Simulation summary

1. Si dangling bond (backed by three O) with added F near the interface of SiO2 on Si0.75Ge0.25(001) strained to Si, within non-crystalline SiO2, 3.6 Å from interface no. 2: r²SCAN (remark: one site in one model; shallow levels aren't counted; a lower structure may be missing) thermodynamically stable charge state for all Fermi levels in the Si0.75Ge0.25 gap 0.00 e